Calculated properties

DFT (PBEsol) gives a two-dimensional (2D) nanosheet of HfPtSe<sub>3</sub>Te (biaxially strained in plane by +0.8%) (remark: doubtful) an electronic density of states near the Fermi level (within about 0.2 eV) of 0.144 states/eV per atom.
vdW-DF-cx gives PtGe (space group F-43m) an electronic density of states near the Fermi level (within about 0.2 eV) of 0.432 states/eV per atom, an avg. Fermi velocity v<sub>F</sub> of 9.297 10⁵ m/s and a total energy with respect to the Pnma structure of 441.3 meV per atom.
DFT (PBEsol) gives rhombohedral InAlNSb (space group R3m) (uniaxial strain ∥ [1-100]: -2.25%) an electronic density of states near the Fermi level (within about 0.2 eV) of 0.245 states/eV per atom.
DFT (PBE) predicts that La2MnCoSi2 (space group P-4m2) has an electronic density of states near the Fermi level (within about 0.2 eV) of 0.904 states/eV per atom, a near-E<sub>F</sub> spin polarization of -38.28 % and a largest atomic spin magnetic moment of 1.020 μ_B.
DFT (PBEsol) predicts that Li2Ba2Cd3Sn3 (space group Cm) (-0.75% biaxial strain in the (100) plane) has an electronic density of states near the Fermi level (within about 0.2 eV) of 0.471 states/eV per atom.
DFT (PBE) gives rhombohedral RuCoSi<sub>4</sub> (space group R-3m) (under 20 GPa pressure) an electronic density of states near the Fermi level (within about 0.2 eV) of 0.322 states/eV per atom.
DFT (PBE) predicts that orthorhombic Hf<sub>2</sub>ZrMoN<sub>4</sub> (space group Pmm2) has an electronic density of states near the Fermi level (within about 0.2 eV) of 0.353 states/eV per atom.
PW91 predicts that orthorhombic KGaOSe (space group Pmm2) has an electronic density of states near the Fermi level (within about 0.2 eV) of 0.199 states/eV per atom and an avg. Fermi velocity v<sub>F</sub> of 3.876 10⁵ m/s.
optB88-vdW predicts that hexagonal CrNbS<sub>4</sub> (space group P-6m2) (+2.4% biaxial strain parallel to (0001)) (remark: doubtful) has an electronic density of states near the Fermi level (within about 0.2 eV) of 0.647 states/eV per atom.
DFT (PBE) gives monoclinic AuInSn<sub>3</sub> (space group Cc) an electronic density of states near the Fermi level (within about 0.2 eV) of 0.392 states/eV per atom.
DFT (PBEsol) predicts that cubic AuIn (space group Fm-3m) has an electronic density of states near the Fermi level (within about 0.2 eV) of 0.358 states/eV per atom.
r2SCAN+rVV10 gives tetragonal RuWN<sub>2</sub> (space group P4/mmm) an electronic density of states near the Fermi level (within about 0.2 eV) of 0.737 states/eV per atom and an avg. Fermi velocity v<sub>F</sub> of 3.976 10⁵ m/s.
optB88-vdW predicts that rhombohedral InB<sub>4</sub>N<sub>5</sub> (space group R3m) has an electronic density of states near the Fermi level (within about 0.2 eV) of 0.160 states/eV per atom.
DFT (PBEsol) predicts that tetragonal LaFePtGe<sub>2</sub> (space group I-4m2) has an electronic density of states near the Fermi level (within about 0.2 eV) of 0.950 states/eV per atom, a near-E<sub>F</sub> spin polarization of -39.66 % and a largest atomic spin magnetic moment of 2.241 μ_B.
DFT (LDA) predicts that orthorhombic Fe<sub>2</sub>CoNi (space group Pmmm) has an electronic density of states near the Fermi level (within about 0.2 eV) of 1.631 states/eV per atom, an avg. Fermi velocity v<sub>F</sub> of 2.023 10⁵ m/s, a near-E<sub>F</sub> spin polarization of 35.77 % and a largest atomic spin magnetic moment of 1.697 μ_B.
PW91 gives TaNiIn2 (space group I4/mmm) an electronic density of states near the Fermi level (within about 0.2 eV) of 1.345 states/eV per atom and an avg. Fermi velocity v<sub>F</sub> of 2.041 10⁵ m/s.
TPSS gives TaWSe4 (space group P-6m2) (+1.5% uniaxial strain along [11-20]) an electronic density of states near the Fermi level (within about 0.2 eV) of 0.417 states/eV per atom.
DFT (LDA) gives cubic Ir<sub>3</sub>Si (space group Pm-3m) (with the lattice vectors of Ni<sub>3</sub>Si) an electronic density of states near the Fermi level (within about 0.2 eV) of 0.687 states/eV per atom.
DFT (LDA) gives rhombohedral PbLaSn<sub>2</sub>O<sub>6</sub> (space group R32) an electronic density of states near the Fermi level (within about 0.2 eV) of 0.148 states/eV per atom.
DFT (r2SCAN) predicts that tetragonal FeCoNi (space group I4mm) has an electronic density of states near the Fermi level (within about 0.2 eV) of 0.818 states/eV per atom, an avg. Fermi velocity v<sub>F</sub> of 3.254 10⁵ m/s, a near-E<sub>F</sub> spin polarization of -68.75 % and a largest atomic spin magnetic moment of 2.891 μ_B.
DFT (PBE) gives Li2MgIn (space group Fm-3m) an electronic density of states near the Fermi level (within about 0.2 eV) of 0.301 states/eV per atom and an avg. Fermi velocity v<sub>F</sub> of 10.07 10⁵ m/s.
RPBE predicts that cubic LiAg<sub>7</sub> (space group Fm-3m) (uniaxial strain ∥ [110]: +1.6%) has an electronic density of states near the Fermi level (within about 0.2 eV) of 0.272 states/eV per atom.
SCAN gives trigonal TaHfCN (space group P3m1) (with the lattice vectors of TaNbCN) an electronic density of states near the Fermi level (within about 0.2 eV) of 0.575 states/eV per atom and an avg. Fermi velocity v<sub>F</sub> of 3.497 10⁵ m/s.
DFT (PBE) predicts that WVSi2 (space group Pmm2) (+2.4% biaxial strain in the (010) plane) has an electronic density of states near the Fermi level (within about 0.2 eV) of 0.621 states/eV per atom, an avg. Fermi velocity v<sub>F</sub> of 3.471 10⁵ m/s, a ΔE vs. the undeformed cell of 6.782 meV per atom and an average in-plane stress (tensile positive) of 3.245 GPa.
DFT (PBEsol) gives MnFePd3Ni3 (space group P2/m) an electronic density of states near the Fermi level (within about 0.2 eV) of 0.694 states/eV per atom, a near-E<sub>F</sub> spin polarization of -44.61 % and a largest atomic spin magnetic moment of 3.558 μ_B.
rSCAN predicts that orthorhombic ordered Ta<sub>0.25</sub>Nb<sub>0.75</sub>C (space group Cmmm) (+2% biaxial strain parallel to (001)) has an electronic density of states near the Fermi level (within about 0.2 eV) of 0.349 states/eV per atom.
PBE+D3(BJ) gives hexagonal TiReSe<sub>4</sub> (space group P-6m2) an electronic density of states near the Fermi level (within about 0.2 eV) of 0.642 states/eV per atom, a near-E<sub>F</sub> spin polarization of 25.36 % and a largest atomic spin magnetic moment of 0.410 μ_B.
DFT (LDA) gives α-MnS (remark: not the ground state) an electronic density of states near the Fermi level (within about 0.2 eV) of 0.675 states/eV per atom, an avg. Fermi velocity v<sub>F</sub> of 5.248 10⁵ m/s, a near-E<sub>F</sub> spin polarization of -20.05 % and a largest atomic spin magnetic moment of 3.866 μ_B. When it is measured, the ordered moment is 5 μB (α, for Mn, 4.2 K).
DFT (PBEsol) gives tetragonal CuO (space group P4<sub>2</sub>/mmc) (+1.5% biaxial strain parallel to (100)) an electronic density of states near the Fermi level (within about 0.2 eV) of 0.555 states/eV per atom, an avg. Fermi velocity v<sub>F</sub> of 3.004 10⁵ m/s, a ΔE vs. the undeformed cell of 3.929 meV per atom and an average in-plane stress (tensile positive) of 4.496 GPa.
DFT (r2SCAN) gives tetragonal LaFe<sub>2</sub>Ge<sub>2</sub> (space group I4/mmm) an electronic density of states near the Fermi level (within about 0.2 eV) of 0.686 states/eV per atom.
DFT (PBE) predicts that tetragonal LiAu<sub>6</sub>Cd (space group P4/mmm) has an electronic density of states near the Fermi level (within about 0.2 eV) of 0.308 states/eV per atom.
DFT (PBEsol) gives orthorhombic CoNiB (space group Ima2) (+1.6% biaxial strain parallel to (001)) an electronic density of states near the Fermi level (within about 0.2 eV) of 1.040 states/eV per atom, a near-E<sub>F</sub> spin polarization of -32.27 %, a largest atomic spin magnetic moment of 0.332 μ_B, a ΔE vs. the undeformed cell of 5.742 meV per atom and an average in-plane stress (tensile positive) of 6.641 GPa.